We ran r2SCAN molecular dynamics on one impact of a neutral 25 eV Ar atom on fluorinated monoclinic HfO2(-111), with 18.3 F per nm² (incident at 55° from the normal, on a line that passes 1.85 Å from F 1.2 Å above the top and 0.91 Å from F 0.9 Å above the top, slab at 0 K, depths below the host's highest atom, negative above it) (remark: the total energy wasn't well conserved; one trajectory, not a mean) and found that its ΔPE at 165.5 fs is 10.15 eV, its ΔPE at 207.5 fs is 8.17 eV and its ΔPE at 249.5 fs is 10.49 eV.

We ran r2SCAN molecular dynamics on the recoil ejection of H from the surface of HCl-modified H-Si(110) (originally one H on each top Si, 1.6 HCl/nm² added) (single recoil event of 4.086 eV, H knocked outward at 0° to the surface normal, starting 1.12 Å below the highest atom, 1 H-Si bond to the substrate, 1.25 nm² supercell at 0 K) and found that its ΔPE at 1.95 fs is 0.31 eV, its ΔPE at 4.07 fs is 1.33 eV, its ΔPE at 6.24 fs is 2.44 eV, its ΔPE at 10.89 fs is 3.40 eV, its ΔPE at 17.52 fs is 3.67 eV and its ΔPE at 27.1 fs is 3.79 eV.